Calculated properties

Crystal, Theory, Energy relative to the starting structure [eV]
"Si: the Si(001) surface with 2 P and 4 H added, structure 0c4691", PBEsol, -3.88